Simulation summary

trigonal ordered Sc0.5Ga0.5N in #156, -1.5% axial strain in the [1-100] direction by PET-MAD-S 1.6 (machine-learned potential) => lowest optical phonon at the zone centre (negative if imaginary) 145.8 cm⁻¹
rhombohedral GeLu2MgO6 in #146, biaxially strained by -1.2% in the (0001) plane by DFT (r2SCAN) => lowest optical phonon at the zone centre (negative if imaginary) 128.3 cm⁻¹, mean electronic relative permittivity 3.831, long-wavelength refractive index (mean over directions) 1.957, birefringence (extraordinary less ordinary index) -0.035
tetragonal Fe4Pt5 in #139 by DFT (PBEsol) => lowest optical phonon at the zone centre (negative if imaginary) 73.83 cm⁻¹
orthorhombic BGa2N5Sc2 in #44, at the lattice parameters of Ga2Al2BN5 by MACE-MPA-0 (machine-learned potential) => lowest optical phonon at the zone centre (negative if imaginary) -70.68 cm⁻¹
tetragonal Ni2Si2Ta in #139, at 10 GPa by DFT (PBEsol) => lowest optical phonon at the zone centre (negative if imaginary) 152.5 cm⁻¹
rhombohedral AsB4PSb2 in #160 by DFT (r2SCAN) => lowest optical phonon at the zone centre (negative if imaginary) 85.49 cm⁻¹, mean lattice thermal conductivity at 300 K 129.4 W/(m K), lattice thermal conductivity across the c axis at 300 K 158.0 W/(m K), lattice thermal conductivity along the c axis at 300 K 72.10 W/(m K), mean lattice thermal conductivity at 300 K with a single isotope of each element 152.9 W/(m K)
tetragonal Cs4In4PoTe3 in #107 by DFT (r2SCAN) => lowest optical phonon at the zone centre (negative if imaginary) -32.45 cm⁻¹
rhombohedral Br6InNa2Sc in #146 by optPBE-vdW => lowest optical phonon at the zone centre (negative if imaginary) 36.60 cm⁻¹
Sc3YO6 in R-3 by r2SCAN+D3(BJ) => lowest optical phonon at the zone centre (negative if imaginary) 95.41 cm⁻¹, mean electronic relative permittivity 4.183, long-wavelength refractive index (mean over directions) 2.045, birefringence (extraordinary less ordinary index) 0.018
monoclinic CMoV in #11 by hybrid DFT (HSE06) => lowest optical phonon at the zone centre (negative if imaginary) 194.0 cm⁻¹
rhombohedral As2Ba4BrH in #166 by DFT (r2SCAN) => lowest optical phonon at the zone centre (negative if imaginary) 31.44 cm⁻¹, mean electronic relative permittivity 5.811, long-wavelength refractive index (mean over directions) 2.410
tetragonal AgC2Cs in #123 by DFT (r2SCAN) => lowest optical phonon at the zone centre (negative if imaginary) 29.95 cm⁻¹, mean electronic relative permittivity 3.092, long-wavelength refractive index (mean over directions) 1.758, birefringence (extraordinary less ordinary index) 0.400
rhombohedral zinc tin arsenide (ZnSnAs2) in #160 by DFT-LDA => lowest optical phonon at the zone centre (negative if imaginary) 46.87 cm⁻¹
monoclinic AgBiMg in #12 by DFT (PBEsol) => lowest optical phonon at the zone centre (negative if imaginary) 33.10 cm⁻¹
hexagonal ordered LiSrP0.5As0.5 in #187 by DFT (PBEsol) => lowest optical phonon at the zone centre (negative if imaginary) 92.28 cm⁻¹, mean lattice thermal conductivity at 300 K 2.517 W/(m K), lattice thermal conductivity across the c axis at 300 K 2.547 W/(m K), lattice thermal conductivity along the c axis at 300 K 2.458 W/(m K), mean lattice thermal conductivity at 300 K with a single isotope of each element 2.544 W/(m K)
orthorhombic AgAu5 in #65, -1% axial strain in the [010] direction by EAM (force field) => lowest optical phonon at the zone centre (negative if imaginary) 72.86 cm⁻¹